Crystal  Space group  Method  Result
hexagonal SrZrSi3O9  P-6c2, #188  r²SCAN shifted to the HSE06 gap  refractive index at long wavelengths 1.66; electronic permittivity 2.74; refractive index at 589 nm 1.67; birefringence at long wavelengths 0.004; birefringence at 589 nm 0.005; Abbe number 60
monoclinic Ba2RuO5(OH)  Cm, #8  r²SCAN shifted to the HSE06 gap  refractive index at long wavelengths 2.40; electronic permittivity 5.78; refractive index at 589 nm 2.46; birefringence at long wavelengths 0.315; birefringence at 589 nm 0.362; onset of direct absorption at 1 per μm 1.41 eV
monoclinic Bi3PS3  P21/m, #11  r²SCAN+rVV10 shifted to the HSE06 gap  refractive index at long wavelengths 4.55; electronic permittivity 20.7; refractive index at 589 nm 5.03; birefringence at long wavelengths 1.266; birefringence at 589 nm 0.395; onset of direct absorption at 1 per μm 0.95 eV
C11H9N5O  P21  r²SCAN+rVV10 shifted to the HSE06 gap  refractive index at long wavelengths 1.81; electronic permittivity 3.28; refractive index at 589 nm 1.86; birefringence at long wavelengths 0.209; birefringence at 589 nm 0.224; Abbe number 22
BaDyFe2O5  Pmma  r²SCAN+U shifted to the HSE06 gap  refractive index at long wavelengths 2.17; electronic permittivity 4.70; refractive index at 589 nm 2.28; birefringence at long wavelengths 0.060; birefringence at 589 nm 0.106; onset of direct absorption at 1 per μm 2.35 eV
monoclinic KLiCd3O4  Cm, #8  r²SCAN shifted to the HSE06 gap  refractive index at long wavelengths 2.01; electronic permittivity 4.04; refractive index at 589 nm 2.30; birefringence at long wavelengths 0.067; birefringence at 589 nm 0.106; onset of direct absorption at 1 per μm 2.07 eV
rhombohedral K4Ac3BiO8  R-3m, #166  r²SCAN shifted to the HSE06 gap  refractive index at long wavelengths 1.95; electronic permittivity 3.82; refractive index at 589 nm 2.01; birefringence at long wavelengths 0.116; birefringence at 589 nm 0.131; Abbe number 23
trigonal LiBiCdF6  P-31c, #163  r²SCAN shifted to the HSE06 gap  refractive index at long wavelengths 1.63; electronic permittivity 2.66; refractive index at 589 nm 1.65; birefringence at long wavelengths 0.004; birefringence at 589 nm 0.003; Abbe number 42
RbZnIBr2  P21/m  r²SCAN+rVV10 shifted to the HSE06 gap  refractive index at long wavelengths 1.80; electronic permittivity 3.25; refractive index at 589 nm 1.84; birefringence at long wavelengths 0.088; birefringence at 589 nm 0.100; Abbe number 27
monoclinic Cs2Li2NpTe4  C2/m, #12  r²SCAN+rVV10 shifted to the HSE06 gap  refractive index at long wavelengths 2.46; electronic permittivity 6.03; refractive index at 589 nm 2.46; birefringence at long wavelengths 0.181; birefringence at 589 nm 0.385; onset of direct absorption at 1 per μm 1.60 eV
orthorhombic CaLaCuSe2S  Cmcm, #63  r²SCAN shifted to the HSE06 gap  refractive index at long wavelengths 2.60; electronic permittivity 6.74; refractive index at 589 nm 2.85; birefringence at long wavelengths 0.054; birefringence at 589 nm 0.015; onset of direct absorption at 1 per μm 2.41 eV
orthorhombic C6H12Cl4Hg2N4  Fddd, #70  r²SCAN+rVV10 shifted to the HSE06 gap  refractive index at long wavelengths 1.84; electronic permittivity 3.37; refractive index at 589 nm 1.88; birefringence at long wavelengths 0.110; birefringence at 589 nm 0.120; Abbe number 29
CsNaPuO3  P21/m  r²SCAN shifted to the HSE06 gap  refractive index at long wavelengths 1.85; electronic permittivity 3.43; refractive index at 589 nm 1.92; birefringence at long wavelengths 0.184; birefringence at 589 nm 0.249; Abbe number 11
tetragonal Ba3Sc2O5S  P4/mmm, #123  r²SCAN shifted to the HSE06 gap  refractive index at long wavelengths 2.07; electronic permittivity 4.30; refractive index at 589 nm 2.13; birefringence at long wavelengths 0.028; birefringence at 589 nm 0.036; Abbe number 26
rhombohedral SrAg2MgCl6  R3, #146  r²SCAN+rVV10 shifted to the HSE06 gap  refractive index at long wavelengths 1.79; electronic permittivity 3.20; refractive index at 589 nm 1.82; birefringence at long wavelengths 0.016; birefringence at 589 nm 0.017; Abbe number 40
trigonal KTlMoCl6  P-31c, #163  r²SCAN+U+rVV10 shifted to the HSE06 gap  refractive index at long wavelengths 1.93; electronic permittivity 3.74; refractive index at 589 nm 2.08; birefringence at long wavelengths 0.023; birefringence at 589 nm 0.046; onset of direct absorption at 1 per μm 2.22 eV
K2NiCl6  Fm-3m  r²SCAN+U+rVV10 shifted to the HSE06 gap  refractive index at long wavelengths 2.20; electronic permittivity 4.82; refractive index at 589 nm 2.83; onset of direct absorption at 1 per μm 2.21 eV; calculated onset above band gap 0.69 eV; onset of direct absorption at 10 per μm 2.33 eV
monoclinic dioxygen monofluoride  Cm, #8  r²SCAN+rVV10 shifted to the HSE06 gap  refractive index at long wavelengths 1.72; electronic permittivity 2.96; refractive index at 589 nm 1.78; birefringence at long wavelengths 0.877; birefringence at 589 nm 0.982; onset of direct absorption at 1 per μm 4.32 eV
rhombohedral TlSr3RhO6  R-3c, #167  r²SCAN shifted to the HSE06 gap  refractive index at long wavelengths 2.25; electronic permittivity 5.08; refractive index at 589 nm 2.42; birefringence at long wavelengths 0.366; birefringence at 589 nm 0.554; onset of direct absorption at 1 per μm 2.71 eV
monoclinic Au(O2)Cl  C2/c, #15  r²SCAN+rVV10 shifted to the HSE06 gap  refractive index at long wavelengths 2.55; electronic permittivity 6.51; refractive index at 589 nm 2.97; birefringence at long wavelengths 0.382; birefringence at 589 nm 1.387; onset of direct absorption at 1 per μm 1.12 eV
CuCo(PO4)2  P21/m  r²SCAN+U shifted to the HSE06 gap  refractive index at long wavelengths 2.31; electronic permittivity 5.34; refractive index at 589 nm 2.54; birefringence at long wavelengths 0.720; birefringence at 589 nm 1.361; onset of direct absorption at 1 per μm 1.37 eV
K3MoF8  C2/c  r²SCAN+U shifted to the HSE06 gap  refractive index at long wavelengths 1.53; electronic permittivity 2.35; refractive index at 589 nm 1.55; birefringence at long wavelengths 0.024; birefringence at 589 nm 0.026; Abbe number 49
monoclinic SbO2F  C2/c, #15  r²SCAN shifted to the HSE06 gap  refractive index at long wavelengths 1.86; electronic permittivity 3.45; refractive index at 589 nm 1.90; birefringence at long wavelengths 0.216; birefringence at 589 nm 0.253; Abbe number 23
orthorhombic MgSn2O3  Pnma, #62  r²SCAN shifted to the HSE06 gap  refractive index at long wavelengths 2.52; electronic permittivity 6.34; refractive index at 589 nm 3.05; birefringence at long wavelengths 0.411; birefringence at 589 nm 1.245; onset of direct absorption at 1 per μm 2.03 eV